Simulation summary

the CoNi2Al3(100) surface (Cmmm) (8.1 Å film) was studied in MEAM (force field), where its surface energy σ equals 1.5 J/m2. Within DFT-LDA, the B31 rhodium monogermanide(001) surface (13.0 Å film) (remark: doubtful: it includes the strain energy of another functional's geometry) is found to have a surface energy σ of 1.9 J/m2.